Computed values

Crystal & Symmetry & Method & Reflectivity at 450 nm [%] & Reflectivity at 550 nm [%] & Reflectivity at 633 nm [%] & Reflectivity at 650 nm [%] \\
\hline
AlN$_2$Sc$_4$Sn & P-6m2, hexagonal & r²SCAN & 46 & 49 & 50 & 51 \\
Co2GeSi & P21 & r²SCAN & 37 & 47 & 49 & 48 \\